tantalum-doped WSe2 with a dopant concentration of 10^20.6 cm⁻³, grown at 600 °C and anion share 0.3 was studied in VASP (PBEsol) (remark: an upper limit), where its log₁₀ of the charge carried by compensating defects in e per cm³ equals 12. Within rev-vdW-DF2, TiTeS [P3m1] is found to have a magnetic moment per atom of 0.0 μ_B/atom. Pa3Ir [Pm-3m] was studied in DFT (PBE), where its magnetic moment per atom equals 0.0 μ_B/atom. Within r2SCAN+D4, rhombohedral yttrium oxychloride is found to have a density ρ of 4.00 g/cm³ and a ΔE vs. competing phases of -106 meV atom⁻¹. Sr2Y2CuGa3 [Pmm2] was studied in r2SCAN meta-GGA, where its maximum on-site magnetic moment equals 0.06 Bohr magnetons, its saturation magnetic polarisation J_s equals 0.02 T and its Fermi-level spin polarization magnitude equals 1 %. Within RPBE, the (110) face of Mo5As4 [I4/m] is found to have a DFT (RPBE) adsorption energy for C* of 2.21 eV. K3AlS3 [C2/m] was studied in HSE06 hybrid DFT, where its calculated electronic band gap equals 4.0 eV. CaSnSiO5 [C2/c] was studied in r2SCAN meta-GGA, where its density ρ equals 4.52 g/cm³, its ΔE vs. competing phases equals -3 meV atom⁻¹ and its cohesive energy (E_coh) equals 5.78 eV atom⁻¹. Experiment gives CaSnSiO5 (C2/c) a density of 4.3 g/cm³ (malayaite). Within DFT (PBE), the (010) face of Ca2La7In3N3 [Cmmm] is found to have a work function Φ of 2.5 eV. Within HSE06 hybrid DFT, Li11Ta3O12F2 [P1] is found to have a calculated minimum direct band gap of 5.78 eV. rock-salt LaS [Fm-3m] was studied in r2SCAN meta-GGA, where its density ρ equals 5.56 g/cm³, its ΔE vs. competing phases equals -132 meV atom⁻¹, its cohesive energy (E_coh) equals 5.88 eV atom⁻¹ and its Fermi-level density of states equals 0.59 per eV per atom. As measured, LaS (Fm-3m) has a density of 5.75 g/cm³ (293 K) and a cohesive energy of 281.16 kcal/mol. The (100) face of NdIr2P2 [P4/nmm] was studied in learned potential, on a structure that it relaxed and DFT didn't, where its adsorption energy of atomic hydrogen with the structure optimized and evaluated by a machine-learning potential equals -0.70 eV, its CH3 adsorption energy from relaxation with a machine-learned potential equals 0.04 eV and its hydrogen adsorption energy minus CH3 adsorption energy, relaxed and evaluated with a machine-learning interatomic potential equals -0.75 eV. Within PET-MAD (on structures that it relaxed, not DFT), the (10-11) face of Zr2BeAs2 [P-6m2] is found to have a MLIP activation barrier E_a for N2 dissociation from the gas phase at MLIP-optimized geometries of 0.00 eV and a MLIP activation barrier E_a for dissociation of adsorbed N2 at MLIP-optimized geometries of 1.30 eV. Th2PaSbO5 [P4/nmm] was studied in r2SCAN+rVV10, where its formation energy equals -3.6 eV atom⁻¹. H in Rh with 10 ppm Pt at 143 °C and +0.8 GPa was studied in PBE with harmonic transition-state theory and trapping (remark: positive pressure is hydrostatic tension), where its base-10 logarithm of the apparent diffusion coefficient D_app in m² s⁻¹ equals -12.10 and its log10 of the permeability P in mol m^-1 s^-1 Pa^-0.5 equals -14.96. Within r2SCAN meta-GGA, cubic CuIr2S4 is found to have a magnetic moment per atom of 0.0 μ_B/atom. VWSi4 [F222] was studied in r2SCAN meta-GGA, where its density ρ equals 7.36 g/cm³, its ΔE vs. competing phases equals 75 meV atom⁻¹, its cohesive energy (E_coh) equals 5.53 eV atom⁻¹ and its Fermi-level density of states equals 0.35 per eV per atom. Within our DFT code (r2SCAN), tin in silicon (001) strained by +4% and exposed to bromine at Δμ = −0.4 eV is found to have an E_surf of 0.694 J/m^2, a Δμ at which the surface clears of -1.12 eV, an absolute chemical potential offset from the nearest phase boundary of 0.67 eV and an energy of the segregated relative to the unsegregated state of -0.175 eV. Within r2SCAN meta-GGA, a neutral Si vacancy defect (Vac_Si) in Na2Si2O5 (sodium disilicate) [P21/c] (in the silicon-rich limit) is found to have an E_form of 13.5 eV. ThPO [C2/m] was studied in r2SCAN+rVV10, where its density ρ equals 7.93 g/cm³, its ΔE vs. competing phases equals 282 meV atom⁻¹ and its cohesive energy (E_coh) equals 6.73 eV atom⁻¹. ordered K0.5Li0.5Ir2Si2 [P4/mmm] was studied in DFT (PBE), where its calculated electronic band gap equals 0.0 eV. L12 La3In [Pm-3m] was studied in DFT (PBE), where its density ρ equals 6.75 g/cm³, its ΔE vs. competing phases equals -25 meV atom⁻¹, its cohesive energy (E_coh) equals 4.06 eV atom⁻¹ and its Fermi-level density of states equals 1.71 per eV per atom. The H interstitial (H_i) in β-LiRhO2 was studied in r2SCAN, against HSE06's band edges, where its position of the defect's donor level below E_CBM equals 1.08 eV, its defect acceptor level above the valence band edge equals 2.33 eV and its deepest defect level measured from the nearest band edge equals 1.08 eV. Within DFT (PBE), the F-Si(O)-Si-CH3 dimer (applied strain: +1%) is found to have a destabilisation due to strain and steric congestion of 0.87 eV per dimer and an electron removal energy of 5.03 eV. MgI2 (magnesium iodide) [P42/nmc] was studied in r2SCAN meta-GGA, where its high-frequency dielectric constant ε_∞ (r2SCAN) equals 3.38. Within r2SCAN meta-GGA, Lu3Ta13Rh4 [P4/mmm] (no spin) is found to have a calculated electronic band gap of 0.0 eV. Within DFT (PBE), RbTh3As4 [R-3m] is found to have a magnetic moment per atom of 0.0 μ_B/atom. YTiRh [P4/nmm] was studied in r2SCAN meta-GGA, where its mean atomic volume equals 21 A^3/atom. PbMg(BO3)2 [R-3] was studied in r2SCAN meta-GGA, where its high-frequency dielectric constant ε_∞ (r2SCAN) equals 3.83. In-doped Si with a doping level of 10^18 cm⁻³ and a growth temperature of 1050 °C was studied in our DFT code (r2SCAN) (remark: in holes, at the solubility limit), where its doping limit in cm⁻³ (log10) equals 17.66. Ni3As [Pm-3m] was studied in DFT (PBE), where its magnetic moment per atom equals 0.0 μ_B/atom. Within r2SCAN meta-GGA, Rb2SnTeO6 [R3] is found to have a density ρ of 5.10 g/cm³, a ΔE vs. competing phases of -13 meV atom⁻¹ and a cohesive energy (E_coh) of 4.04 eV atom⁻¹.